Computed values

the reaction N2H4* → 2 NH2* on Ir(211) precovered with 12.8 F per nm² (1.09 nm² cell) was studied in rev-vdW-DF2 (remark: the layer rearranges into a higher form than its reference, and a lower one may exist), where its N-N distance in the transition state (breaking bond) equals 3.08 Å, its magnitude of the transition state's imaginary frequency (rigid slab) equals 133 cm-1, its net Bader charge on the adsorbate in the transition state equals 0.08 e and its zero-point correction to the forward barrier equals -0.17 eV.
bond cleavage in N2O* yielding NO* and N* on the (110) facet of Mo after preadsorption of 2.3 C5H4Et per nm² (periodic surface cell of 1.75 square nanometres) was studied in rev-vdW-DF2, where its N-N distance in the transition state (breaking bond) equals 1.89 Å, its magnitude of the transition state's imaginary frequency (rigid slab) equals 279 cm-1, its net Bader charge on the adsorbate in the transition state equals -1.83 e and its zero-point correction to the forward barrier equals -0.04 eV.
*N2O → *NO + *N on Ru(0001) predosed with oxygen to 9.8 atoms nm⁻² (periodic surface cell of 1.02 square nanometres) was studied in rev-vdW-DF2 (remark: the barrier may be too high, as the path starts above the reactants' lowest state), where its N-N distance in the transition state (breaking bond) equals 1.92 Å, its magnitude of the transition state's imaginary frequency (rigid slab) equals 41 cm-1, its net Bader charge on the adsorbate in the transition state equals -0.55 e and its zero-point correction to the forward barrier equals -0.06 eV.